DFT results

Crystal	Case	Theory	Remark	E_vac − E_F [eV]
WS2	free-standing 2D crystal	DFT (PBE)	-	4.95
MoSnS2Se2	free-standing 2D crystal	HSE03	doubtful: this k-mesh is coarse for a metal	5.72
ReSeTe	free-standing 2D crystal, constrained to the WSeTe lattice	DFT (PBEsol)	doubtful	3.82
NbW2S5Se	free-standing 2D crystal, uniaxially strained by -3% along a shortest lattice vector	DFT (PBE)	doubtful	5.72
GeBi2S4	free-standing 2D crystal	DFT (LDA)	doubtful	6.12
HfTeO2	sheet	DFT (PBE)	-	3.80
WSnSe4	free-standing 2D crystal	DFT (LDA)	-	5.30
TiMoTe4	free-standing 2D crystal, constrained to the WMoTe4 lattice	rev-vdW-DF2	-	4.70
TaSe2	sheet	DFT (r2SCAN)	-	5.55
VS2	sheet, on the lattice of VSe2	DFT (PBEsol)	-	5.63
TaS2	free-standing 2D crystal, under an in-plane biaxial strain of -2%	DFT (PBE)	-	5.87
Sn4S5Te2Se	free-standing 2D crystal, under an in-plane biaxial strain of +1%	DFT (PBE)	-	5.21
BiNbSe4	free-standing 2D crystal, +1.5% in-plane uniaxial strain perpendicular to the shortest lattice vector	DFT (PBEsol)	-	5.47
PdNb2Te6	free-standing 2D crystal, under an in-plane biaxial strain of +1.5%	r2SCAN+rVV10	-	4.96
Nb2MoWS8	free-standing 2D crystal, under an in-plane biaxial strain of +1%	DFT (PBE)	-	5.85
HfSnSe4	free-standing 2D crystal	DFT (r2SCAN)	-	6.14
SbNbSe4	free-standing 2D crystal	DFT (PBE)	-	5.31
MoTaSe4	free-standing 2D crystal	DFT (PBE)	-	5.42
Hg3Ga3Se2STe3	free-standing 2D crystal	DFT (PBEsol)	doubtful	4.81
SnWO3	free-standing 2D crystal	WC	-	3.71
ZrSnTe4	free-standing 2D crystal	WC	-	5.22
NbW2S6	free-standing 2D crystal, uniaxially strained by +1.2% along a shortest lattice vector	DFT (PBEsol)	-	5.79
Ge2P2Te	free-standing 2D crystal, under an in-plane biaxial strain of -2.4%	DFT (PBEsol)	-	4.93
PtS	free-standing 2D crystal	rev-vdW-DF2	-	5.29